PdPt2Ni (Pmmm), -1.2% [010] uniaxial strain by DFT (LDA) => density of states within about 0.2 eV of the Fermi level 1.800 states/eV per atom, mean Fermi velocity 2.728 10⁵ m/s, largest spin moment on one atom 0.000 μB
Zr3Fe4Sb2 (P-62m), at p = 4.5 GPa by DFT-PBE => density of states within about 0.2 eV of the Fermi level 0.780 states/eV per atom
TaMoS4, 2D sheet, strained +3% along both in-plane axes by DFT-PBEsol => density of states within about 0.2 eV of the Fermi level 0.394 states/eV per atom, energy relative to the unstrained cell 25.92 meV/atom, mean in-plane stress, positive in tension 4.403 N/m
ordered Si0.5Sn0.5 (R3m), -1.5% [11-20] uniaxial strain by LAK => density of states within about 0.2 eV of the Fermi level 0.064 states/eV per atom, energy relative to the unstrained cell 1.979 meV/atom, uniaxial stress, positive in tension -1.499 GPa
Pb2TiNbO6 (P4/mmm) by DFT-PBE => density of states within about 0.2 eV of the Fermi level 0.243 states/eV per atom
MnFe3 (P4/mmm) by PW91 => density of states within about 0.2 eV of the Fermi level 0.996 states/eV per atom, mean Fermi velocity 2.541 10⁵ m/s, spin polarisation near the Fermi level 39.82 %, largest spin moment on one atom 2.272 μB
AuAgCd2 (Fm-3m) by DFT-PBE => density of states within about 0.2 eV of the Fermi level 0.258 states/eV per atom, mean Fermi velocity 14.32 10⁵ m/s
Ta2CSi (R-3m) by revPBE => density of states within about 0.2 eV of the Fermi level 0.668 states/eV per atom, mean Fermi velocity 5.057 10⁵ m/s
CrNi3Tl2Se4 (P-4m2) by DFT-r2SCAN (remark: doubtful) => density of states within about 0.2 eV of the Fermi level 0.898 states/eV per atom, spin polarisation near the Fermi level 18.40 %, largest spin moment on one atom 3.344 μB
ZnSnN2 (P3m1), using the MnSnN2 cell parameters by DFT (LDA) => density of states within about 0.2 eV of the Fermi level 0.142 states/eV per atom
ZrHfSiN (R3m) by DFT-PBEsol => density of states within about 0.2 eV of the Fermi level 0.446 states/eV per atom, mean Fermi velocity 5.846 10⁵ m/s
MnFeTe2, 2D sheet, uniaxially strained in-plane by +2%, normal to a shortest lattice vector, remaining dimensions unchanged by DFT-PBEsol => density of states within about 0.2 eV of the Fermi level 0.642 states/eV per atom, spin polarisation near the Fermi level 50.10 %, largest spin moment on one atom 2.121 μB, energy relative to the unstrained cell 2.115 meV/atom, uniaxial stress, positive in tension 1.046 N/m
CoPdSi2 (P21), ε_biax = +0.8% in the (001) plane by DFT-PBE => density of states within about 0.2 eV of the Fermi level 0.443 states/eV per atom, energy relative to the unstrained cell 0.966 meV/atom, mean in-plane stress, positive in tension 1.508 GPa
CePtGa3 (I-4m2) by WC (remark: doubtful) => density of states within about 0.2 eV of the Fermi level 1.401 states/eV per atom, spin polarisation near the Fermi level 59.98 %
NaCl-type ZnTe by DFT (LDA) => density of states within about 0.2 eV of the Fermi level 0.492 states/eV per atom, mean Fermi velocity 6.826 10⁵ m/s, shear modulus (Hill average) 27.43 GPa, Young's modulus (Hill average) 72.72 GPa, elastic constant C11 123.3 GPa, elastic constant C12 42.47 GPa; vs observed: ZnTe (F-43m): shear modulus 23 GPa (polycrystal, 298 K), Young's modulus 61.1 GPa
PtAgCuAl (Pmmm), +2% biaxial strain in the (001) plane by PBE+SOC => density of states within about 0.2 eV of the Fermi level 0.388 states/eV per atom, mean Fermi velocity 6.536 10⁵ m/s